- amorphous HfO2 with 6.7 OH/nm², reaction O-H* + InCp → O-In* + CpH (InCp = (cyclopentadienyl)indium) at a full inhibitor layer of (dimethylamino)trimethylsilane (bound by SiMe3(NMe2) + H* → SiC3H9* + C2H7N; 2.5 per nm²), less one molecule per cell,, in-plane cell area 1.19 nm²: ωB97M-V//r2SCAN+rVV10 (remark: not checked against measurements; one patch of a glass that a learned potential made) transition-state energy (relative to the separated reactants) 0.22 eV, activation barrier (from the adsorbed state) 1.07 eV, shift of the transition-state energy by the inhibitor (inhibited less uninhibited surface, each at its best site) 0.06 eV, reaction energy (from the separated reactants to the adsorbed products) -0.67 eV, reaction energy (from the separated reactants to the separated products) -0.12 eV
- pristine TiN(100), inhibitor layer of tris(dimethylamino)(methyl)silane (bound by SiMe(NMe2)3 → SiC7H20N3* + ½ H2), in-plane cell area 1.78 nm²: RPBE//r2SCAN+rVV10 (remark: r2SCAN+rVV10 missed its lab check on layers' densities and losses; its electronic state is in doubt; this layer may not form) saturation coverage (until sites run out or further molecules gain over 0.5 eV less than the first) 1.7 molecules per nm²
- chlorine-functionalized SiO2(101) in the α-cristobalite phase with 4.9 Cl per nm², tetrakis(ethylmethylamido)hafnium adsorbed, in-plane cell area 1.63 nm²: transition-state theory on HSE06-D3(BJ)//r2SCAN+rVV10 (remark: not checked against measurements) log10 of the rate constant of molecular desorption in s⁻¹ (150 °C) 10.9, log10 of the rate constant of molecular desorption in s⁻¹ (250 °C) 12.5